Li₃AgBr₄ in Pm3̄m, #221
functional: r2SCAN+D3(BJ)
enthalpy of mixing ΔH_mix from the Fm3̄m end members AgBr and LiBr: 26.41 meV/atom